DFT results

Crystal, Symmetry, Method, Fermi-level density of states [per eV per atom]
PdAlTe4, C2/m, r²SCAN+rVV10, 0.42
CaGaSn2, I4/mmm, r2SCAN, 0.43
AuIr2Sc4, "R-3m, no. 166", r2SCAN, 0.45
Fe3Ni, "P4/mmm, no. 123", r2SCAN, 0.56
In3IrLa, "Pnma, no. 62", r2SCAN, 0.38
Ni8ScY3, "R3m, no. 160", r2SCAN, 0.45
Mg3Pd3Sc, "R3m, no. 160", r2SCAN, 0.33
Fe6GeSi, "P4/mmm, no. 123", r2SCAN, 0.72
Mg5Cu4, C2/m, r2SCAN, 0.24
Hf11N12, P-1, r2SCAN, 0.22
BaCd2Ge2Li2, "R-3m, no. 166", r2SCAN, 0.24
Nb2Te3S, P3m1, r²SCAN+rVV10, 0.48
P2Rh3Sc, "C2/m, no. 12", r2SCAN, 0.28
NbVCrMn, F-43m, r2SCAN, 0.54
La3Pd2AgIn3, P-62m, r2SCAN, 0.58
BaSb2Sc2, "I4/mmm, no. 139", r²SCAN+rVV10, 0.53
AlGa3La2Ni4, "P-4m2, no. 115", r2SCAN, 0.73
In9LaY2, "P4/mmm, no. 123", r2SCAN, 0.46
Al2Hf2Sc, "P4/mbm, no. 127", r2SCAN, 0.88
Cr2Zr, "Cmcm, no. 63", r2SCAN, 0.72
La2Sn, Pnma, r2SCAN, 0.74
BaBiPd2, "Pmmn, no. 59", r²SCAN+rVV10, 0.45
Y2NiPt3Al4, P-4m2, r2SCAN, 0.64
As2Sc3Se, "Immm, no. 71", r2SCAN, 0.30